DFT results

RPBE predicts that Zr diffusion in bulk hcp Ru (remark: the same calculation in r2SCAN missed its lab check) has a diffusion barrier of the Zr_RuV_Ru pair of 2.16 eV.